## Hf3Ti5N8 (space group P4mm)
BLYP results
remark: doubtful: it includes the strain energy of another functional's geometry
relative energy vs. Pmmm ordering: -5.405 meV per atom